DFT results

Compound, Space group, Theory, net magnetic moment μ [μB per atom]
Ag7Sn, Fm-3m, DFT-r2SCAN, 0.00